Computed values

r2SCAN meta-GGA run on Cu2AgO4 (Imma), -0.5% isotropic strain within the (010) plane finished: strain normal to the (010) plane = 0.289 %